Compound, Space group, System, Functional, CBM effective mass [m_0]
fluorite-type SrCl2, "Fm-3m, cubic", "biaxial ε_∥ = +2%, (001) plane", r2SCAN+D3(BJ)-ATM, 0.40